DFT results

## Hf4ZrTiSn2 (I4/mmm)
PET-OMat-S (machine-learned potential) results
Debye temperature (elastic): 207.8 K

## Al₂AgTi (P6̄m2, hexagonal)
DFT (LDA) results
Debye temperature (elastic): 457.1 K

## Zn₂SeTe (P3m1, trigonal)
SG4 results
Debye temperature (elastic): 236.1 K

## IrTa (P4/mmm, tetragonal)
DFT (LDA) results
Debye temperature (elastic): 335.0 K